DFT results

Crystal & Case & Functional & Remark & Result \\
\hline
C-doped GaAs (F-43m, 8.1×10²⁰ cm⁻³, 3.7% of As sites substituted) & periodic array of neutral dopants, at the undoped r2SCAN lattice, no spin-orbit coupling & HSE06 on r2SCAN geometries & not checked against measurements & height of the valence-band maximum (VBM) above the Fermi energy 0.250 eV; conduction band minimum relative to the Fermi level 1.314 eV \\
Si3Ge (P-4m2) at a substitutional Al doping level of 1.5×10²¹/cm³ (12.5% of Ge positions) & ordered alloy, periodic array of neutral dopants, at the undoped r2SCAN lattice, no spin-orbit coupling & LAK on r2SCAN geometries & not checked against measurements & Fermi level depth below the valence band maximum (undoped host, rigid-band approximation, same hole concentration) 0.422 eV; rigid-band density of states at the Fermi level of the undoped host at the same hole concentration 6e+21 per eV per cm³ \\
4H-SiC (P63mc) doped with gallium to 1.3×10²¹ cm⁻³ (2.78% of the silicon sites) & periodic array of neutral dopants, site beside 4 C (hexagonal), at the undoped r2SCAN lattice, site symmetry 3m, no spin-orbit coupling & HSE06 on r2SCAN geometries & not checked against measurements; another form is close in energy, and other methods may prefer it & E_V − E_F (undoped host with the same number of holes in jellium) 0.228 eV \\
germanium (space group Fd-3m) substitutionally doped with boron to 3.4×10²⁰ atoms/cm³ (0.781 atomic percent) & periodic array of neutral dopants, at the undoped r2SCAN lattice, no spin-orbit coupling, conduction band edge taken at L & TASK on r2SCAN geometries & not checked against measurements & E_V − E_F (undoped host with the same number of holes in jellium) 0.235 eV \\
germanium (space group Fd-3m) substitutionally doped with indium to 2.0×10²⁰ atoms/cm³ (0.463 atomic percent) & periodic array of neutral dopants, at the undoped r2SCAN lattice, no spin-orbit coupling, conduction band edge taken at L & TASK on r2SCAN geometries & not checked against measurements & height of the valence-band maximum (VBM) above the Fermi energy 0.163 eV; conduction band minimum relative to the Fermi level 0.921 eV \\
3C-SiC (F-43m) with B on 6.25% of the C sites (3.0×10²¹ cm⁻³) & periodic array of neutral dopants, at the undoped r2SCAN lattice, no spin-orbit coupling & TASK on r2SCAN geometries & not checked against measurements & Fermi level depth below the valence band maximum (undoped host, rigid-band approximation, same hole concentration) 0.274 eV; rigid-band density of states at the Fermi level of the undoped host at the same hole concentration 1.5e+22 per eV per cm³ \\
InAs (F-43m) with Be on 3.12% of the In sites (5.6×10²⁰ cm⁻³) & periodic array of neutral dopants, at the undoped r2SCAN+rVV10 lattice, no spin-orbit coupling & HSE06 on r2SCAN geometries & not checked against measurements & E_V − E_F (undoped host with the same number of holes in jellium) 0.193 eV \\
Si-doped GaAs (F-43m, 6.9×10²⁰ cm⁻³, 3.12% of As sites substituted) & periodic array of neutral dopants, at the undoped r2SCAN lattice, no spin-orbit coupling & LAK on r2SCAN geometries & not checked against measurements & E_V − E_F (undoped host with the same number of holes in jellium) 0.221 eV \\